1. BiBr3 [P63/mmc]: r2SCAN+D4 formation energy -0.73 eV/atom; vs measured: BiBr3 (P21/c): formation enthalpy -276 kJ/mol (298 K)
2. H4P3O2Br7 [P1]: r2SCAN+rVV10 formation energy -0.57 eV/atom
3. LiFeO2 [P41212]: DFT (PBE) formation energy -1.66 eV/atom; vs measured: LiFeO2 (cubic, Fm-3m): formation enthalpy -769 kJ/mol, or -1.993 eV/atom (298 K)
4. Ge2SbTe2 [R-3m]: r2SCAN+D4 formation energy 0.04 eV/atom
5. ThMn4Al8 [I4/mmm]: r2SCAN meta-GGA formation energy -0.35 eV/atom
6. Ag2Re4O13 [P2/m]: DFT (PBEsol) formation energy -1.39 eV/atom
7. Rb3CoS3 [C2/m]: r2SCAN meta-GGA formation energy -1.05 eV/atom
8. SrNi2PtO6 [C2]: r2SCAN meta-GGA formation energy -1.41 eV/atom
9. HfICl [Pnma]: HSEsol formation energy -1.28 eV/atom
10. RbGeBr3 [Imma]: r2SCAN+rVV10 formation energy -1.17 eV/atom
11. LiV3O4 [I4/mmm]: HSE06 hybrid DFT formation energy -2.53 eV/atom
12. Na2CrReO6 [Fm-3m]: r2SCAN+U formation energy -2.08 eV/atom
13. GdReO4I2 [C2221]: r2SCAN meta-GGA formation energy -1.97 eV/atom
14. KCu4MgV3O13 [P21/m]: r2SCAN meta-GGA formation energy -1.95 eV/atom
15. NiMnF5 [Immm]: r2SCAN+U formation energy -2.45 eV/atom
16. LuPaIr2 [Cm]: r2SCAN meta-GGA formation energy -1.00 eV/atom